DFT results

GGA-PBEsol run on Mn_1 on Mo(211) (remark: the same calculation in r2SCAN+rVV10 missed its lab check on metal adatoms) finished: adsorption energy relative to the free atom (negative = bound) = -4.155 eV
rev-vdW-DF2 run on W single adatom on one-layer WSe2, 1.5% biaxial stretch (remark: the same calculation in r2SCAN+rVV10 missed its lab check on metal adatoms; a closer site of lower spin may have been missed; the adatom is metastable, as it's lower once it enters or rearranges the surface) finished: adsorption energy relative to the free atom (negative = bound) = -1.414 eV
RPBE run on single Ti atom adsorbed on the Ag(111) surface at a biaxial tensile strain of 1.5% (remark: the same calculation in r2SCAN+rVV10 missed its lab check on metal adatoms) finished: adsorption energy relative to the free atom (negative = bound) = -2.163 eV
RPBE run on H_1 on Rh(110) (remark: not checked against measurements) finished: adsorption energy relative to the free atom (negative = bound) = -2.601 eV
r2SCAN+rVV10 run on a single Cr adatom on bare NiSi(010), in the setting Pnma, whose b is the shortest axis (remark: this method missed its lab check on metal adatoms; the adatom is metastable, as it's lower once it enters or rearranges the surface; the thin slab distorts; the surface is metastable, as it has a lower form) finished: adsorption energy relative to the free atom (negative = bound) = -3.715 eV
GGA-PBEsol run on single Ti atom adsorbed on the W(110) surface at a biaxial tensile strain of 3% (remark: the same calculation in r2SCAN+rVV10 missed its lab check on metal adatoms) finished: adsorption energy relative to the free atom (negative = bound) = -6.007 eV
r2SCAN+rVV10 run on isolated Zn adatom on a 1T-SnS2 monolayer (remark: this method missed its lab check on metal adatoms) finished: adsorption energy relative to the free atom (negative = bound) = -1.187 eV
r2SCAN+rVV10 run on B_1 on Ni(111) (remark: not checked against measurements; the program warned about an electronic state) finished: adsorption energy relative to the free atom (negative = bound) = -5.768 eV
r2SCAN+rVV10 run on V adatom on bare TaC(100) (remark: this method missed its lab check on metal adatoms) finished: adsorption energy relative to the free atom (negative = bound) = -2.941 eV
GGA-PBEsol run on Si_1 on Nb(100) (remark: not checked against measurements) finished: adsorption energy relative to the free atom (negative = bound) = -6.992 eV
r2SCAN+rVV10 run on single V adatom on 4H-SiC(0001), with one H on each top Si atom (remark: this method missed its lab check on metal adatoms) finished: adsorption energy relative to the free atom (negative = bound) = -1.071 eV
rev-vdW-DF2 run on a single Ni adatom on bare RuO2(110) (remark: the same calculation in r2SCAN+rVV10 missed its lab check on metal adatoms; the program warned about an electronic state) finished: adsorption energy relative to the free atom (negative = bound) = -3.371 eV
rev-vdW-DF2 run on a single Pb adatom on TiN(111), with a full layer of O in the places of the next N (remark: the same calculation in r2SCAN+rVV10 missed its lab check on metal adatoms; an idealized termination) finished: adsorption energy relative to the free atom (negative = bound) = -2.887 eV